Computed values

Nb-W-Mo compound NbWMo (space group Fmm2, no. 42), (010) slab, 9.0 Å thick film
functional: PBEsol
vacuum work function: 4.64 eV